First-principles data

compound, case, theory, remark, Fermi contact term for ¹¹⁵In [MHz], ¹¹⁵In hyperfine coupling tensor principal component (smallest in magnitude) [MHz], principal value of A(¹¹⁵In) with the second-largest magnitude [MHz], largest-magnitude eigenvalue of the In-115 hyperfine matrix [MHz]
In-Zn-O in the amorphous phase (In:Zn at. ratio 1:1), "In atom (neighbours O at 2.07, 2.15, 2.22 and 2.23 Å; nearest metal Zn at 3.12 Å; 2.8 Å from the defect) with the most spin in its sphere at an O vacancy holding one H (charge 0; as H on metal; the missing O was bonded to 3 In; nearest metals In at 2.0 Å, In at 2.3 Å, Zn at 2.8 Å, In at 2.8 Å and Zn at 3.2 Å)", LAK on r²SCAN geometries, not checked against measurements; a learned potential made the glass; it may ionize in a larger cell; the isotropic part lacks core polarization; this form is never the stable one in HSE06, 3048, 2975, 2986, 3183